PBEsol run on Ba2Ir3RhGa10 [Cm] finished: average volume per atom = 19 A^3/atom
PET-OMat-S (machine-learned potential) run on RhPt2Ni2Al5 [No. 123] finished: average volume per atom = 13 A^3/atom
r2SCAN run on TaRuCu2Pt2 [Imm2] finished: average volume per atom = 14 A^3/atom
PET-OMat-S (machine-learned potential) run on Nb2Ru2Al [No. 12] finished: average volume per atom = 17 A^3/atom